DFT results

PBEsol gives HfZr2CrN4 (C2, No. 5) a mean distance between the chromium site and the 6 closest atoms of 2.187 Å.
r2SCAN predicts that CrNbCN (C2/m, No. 12) has a mean distance between the chromium site and the 6 closest atoms of 2.138 Å.
rVV10 gives CrBr2 (C2/m) a mean distance between the chromium site and the 6 closest atoms of 2.728 Å.
r²SCAN+rVV10 predicts that CrPSe4 (C2/m, No. 12) has a mean distance between the chromium site and the 6 closest atoms of 2.491 Å.